Simulation summary

With TASK, we obtain for B5N3PAs in Imm2 (at 2 GPa) a calculated minimum direct band gap of 0.858 eV.

With DFT (LDA), we obtain for Na2YScS4 in P2/m an E_f of -1.9 eV per atom.